DFT results

With r2SCAN, we obtain for a near-interface Si dangling bond with three Si back-bonds at HfSiO₄/Si(001) (0.6 Å into the Si from interface 1, the upper (001) face of Si against HfSiO4, total charge +1, reaction: Si-H + H on an anion → bare Si + H2) (remark: one path at one site in one model; the H2 is bound to the site; the reactants have a lower arrangement; the same calculation in HSE06 missed its lab check) an energy of the initial state relative to the neutral dangling bond alone, H2 in the gas and a hole at the valence edge of Si of -0.31 eV.